Simulation summary

Within r2SCAN on r2SCAN+rVV10 geometries, the reaction Si-C + HF → Si-F + H-C of one molecule with one Si-C bond in amorphous silicon oxycarbide with 9% C and no H (modelled as Si42C10O64) (at one 1.89 Å bond picked as typical, with the attacked Si bonded to 2 O and 2 C, and the leaving C to 4 Si at angles of 82°, 112° and 120° to the bond) (remark: not checked against measurements; the glass is a bond-switching model) is found to have a ΔE(free molecule + empty glass → pre-reaction complex) of -0.23 eV. Within r2SCAN with HSE06 band edges + a polaron self-interaction correction, Mg_{Hf} in triclinic ordered Hf₀.₅Zr₀.₅O₂ (P1̄) (ordered alloy) (remark: a charge may not be stable) is found to have a zero-phonon energy for electron capture at a centre of charge -1 of 4.18 eV, a Franck–Condon relaxation energy on electron trapping by the -1 charge state of 1.23 eV, a mean energy of the phonons coupled to electron capture by a center of charge -1 of 55 meV, a lower-bound estimate of the Huang–Rhys parameter S for electron trapping in charge state -1 of 22.4, a classical electron capture barrier for charge state -1 of 1.78 eV and a photoluminescence linewidth at 300 K for recombination of a conduction-band electron with the defect in charge state -1 of 0.69 eV. Within DFT (LDA), polar orthorhombic (Pca21) Hf0.5Zr0.5O2 with Sr on 9.38% of the cation sites and compensating vacancies on 4.69% of the O sites (stress-free, one quasi-random Zr15Hf14Sr3O61 cell, single domain, axis 1 the long one and 3 along the polarization as counted from fluorite) (remark: not checked against measurements) is found to have a 33 component of the piezoelectric stress tensor e of -1.21 C/m², a 31 component of the piezoelectric stress tensor e of 0.38 C/m², a 32 component of the piezoelectric stress tensor e of -0.93 C/m², a 15 component of the piezoelectric stress tensor e of 0.39 C/m² and a 24 component of the piezoelectric stress tensor e of 0.75 C/m². Within r2SCAN on r2SCAN+rVV10 geometries, the reaction Si-O + HF → Si-F + H-O of one molecule with one Si-O bond in BSG dielectric containing four boron atoms per 15 silicon atoms (represented by Si₃₀B₈O₇₂) (one typical bond, r = 1.63 Å, θ(Si–O–Si) = 124°, nearest neighbors of attacked Si: 4 O, of leaving O: 2 Si) (remark: barely checked against measurements; the glass is a bond-switching model; probably about 0.2 eV too low, to judge by coupled cluster on molecules; the highest of 2 saddles) is found to have a TS energy (relative to the isolated molecule and bare glass) of 1.05 eV and a reaction barrier measured from the molecule's most stable state beside the bond of 1.38 eV. Within PBE0-D3(BJ)//ωB97X-D3(BJ), the ZrCl₃⁺ + Br + 2e⁻ channel in electron ionization of gaseous ZrCl₃Br (remark: not checked against measurements) is found to have a thermochemical onset at 0 K of 12.02 eV. Within transition-state theory on r2SCAN+rVV10, the reaction MoCp2H2 → MoH2(C5H5)* + C5H5* (MoCp2H2 = bis(cyclopentadienyl)dihydridomolybdenum) at a full inhibitor layer of acetylacetone (enol) (bound by Hacac → C5H7O2* + ½ H2; 3.4 per nm²) on TiN(100) (clean surface) (1.78 nm² surface unit cell, gas-phase pressure of 10 Pa) (remark: not checked against measurements; a structure isn't fully relaxed; from a constrained structure, not a true saddle; with estimated vibrations) is found to have an Arrhenius activation energy referenced to the adsorbed state at 250 °C of 5.10 eV, a base-10 logarithm of the Arrhenius A factor for reaction from the adsorbed precursor state in s⁻¹ at 250 °C of 12.3, a log10 of the forward rate constant from the adsorbed state (s⁻¹) at 250 °C of -36.8 and a base-10 logarithm of the reactive sticking coefficient, 250 °C of -49.5. an isolated pair of neutral Rh and Tl atoms (lowest electronic state found) was studied in scalar-relativistic r2SCAN, where its energy of the highest occupied orbital at an internuclear distance of 0.4 Å equals -4.30 eV, its energy of the highest occupied orbital at an internuclear distance of 0.45 Å equals -4.58 eV, its energy of the highest occupied orbital at an internuclear distance of 0.5 Å equals -4.82 eV, its energy of the highest occupied orbital at an internuclear distance of 0.6 Å equals -4.99 eV, its energy of the highest occupied orbital at an internuclear distance of 0.7 Å equals -5.29 eV and its energy of the highest occupied orbital at an internuclear distance of 0.8 Å equals -5.46 eV. Within DFT-HSE06, Ag_{Ga} in beta-gallium oxide (C2/m) (lowest-energy configuration for each charge state) (remark: the supercell may bias an open shell's anisotropy; not checked against measurements) is found to have a minimum eigenvalue of the elastic dipole tensor P(q = +1), electron chemical potential at the VBM (positive for a defect that expands the host) of 2.5 eV, a median eigenvalue of Pij for q = +1 and EF = Ev (positive = lattice expansion) of 4.5 eV and a highest principal component of the elastic dipole tensor, P_max (charge state +1, Fermi level at the valence band maximum, positive for expansion of the host) of 9.8 eV.